FeVSbO6 (P4_2nm) / r2SCAN+U+rVV10 / calculated smallest direct gap 1.67 eV
Al-Sn-Bi compound AlSnBi (I4mm) / r2SCAN+rVV10 / density ρ 7.50 g/cm3 / E_compound − E_competing phases 231 meV per atom / cohesive energy per atom 3.02 eV atom⁻¹ / density of states at the Fermi level 0.43 per eV per atom
Ba-Au-Cd compound BaAu3Cd2 (Pnma), (001) slab / r²SCAN / WF 3.56 eV
Mn2GaGe (P21) / r²SCAN / density ρ 7.20 g/cm3 / E_compound − E_competing phases 77 meV per atom / cohesive energy per atom 3.41 eV atom⁻¹ / density of states at the Fermi level 0.48 per eV per atom
zirconium aluminum oxide Zr3AlO (Pm-3m), (110) slab / PBEsol / E_surf 1.74 J m⁻²
hafnium titanium nitride HfTi4N (C2/c) / PBEsol / density ρ 6.91 g/cm3 / E_compound − E_competing phases 45 meV per atom / density of states at the Fermi level 0.75 per eV per atom
Be2TeSe (I-42d), (110) slab / r2SCAN+rVV10 / E_surf 0.62 J m⁻²
titanium molybdenum nitride TiMoN2 (P-6m2) / r²SCAN (remark: the magnetic order is undecided) / largest atomic magnetic moment 0.16 Bohr magnetons / μ_0M_s 0.10 T / abs((N_↑ − N_↓)/(N_↑ + N_↓)) at EF 24 % / ferromagnetic stabilization energy relative to the lowest competing magnetic order 0.2 meV per magnetic atom
Sc3O2N (Immm) / r²SCAN / bulk elastic modulus 197 GPa
YTiSbO6 (P312) / r2SCANh / volume per atom 12.4 Å3/atom
Pd4Cu3Al2 (P-3m1), (11-20) surface / r²SCAN / WF 4.71 eV
holmium aluminate (Pm-3m), (110) slab / r²SCAN / E_surf 1.17 J m⁻²